Computed values

## Ti3Te (space group Pm-3n), neutral Te vacancy, 32-atom cell
r2SCAN results
mean outward shift of the defect site's first shell of neighbours: 0.033 Å
largest shift of a host atom: 0.067 Å

## SrLa3Au4 (space group P4/mmm), neutral La vacancy (site 3 of 3), 32-atom cell
r2SCAN results
mean outward shift of the defect site's first shell of neighbours: 0.222 Å
largest shift of a host atom: 0.288 Å